DFT results

Q: What does GGA-PBEsol give for YNiAl4 in Cmcm (r2SCAN structure, axes a < c < b)?
A: The Sharvin conductance per unit area through the (111) plane is 0.519 ×10¹⁵ S/m².